crystal & space group & system & theory & mean atomic volume [Å³ per atom] \\
\hline
ordered NaZnP$_{0.5}$As$_{0.5}$ & P-6m2 & - & MS2 & 20.2 \\
InAlPAs & P3m1 & -1.5% uniaxial strain along [1-100] & PBEsol & 23.9 \\
Ir$_{2}$Li & Fd-3m & - & PBEsol & 15.7 \\
MoTi$_{4}$ & R-3m & - & optB86b-vdW & 16.4 \\
Sn2Zn2SSe3 & R3m & - & r2SCAN+rVV10 & 27.6 \\
Bi$_{2}$F$_{12}$Mg & P-1 & - & rVV10 & 13.9 \\
Cu$_{3}$Ni$_{2}$P$_{6}$Pd & R-3 & - & PBEsol & 13.6 \\
1T-HfS2 & P-3m1 & +1.5% biaxial strain in the (0001) plane & PET-OMat-S+D3(BJ) (machine-learned potential) & 22.0 \\